Calculated properties

NbMoN2 in P-6m2 | DFT (PBE) (remark: without LO-TO splitting) | maximum zone-center phonon frequency (no LO-TO splitting): 556 cm^-1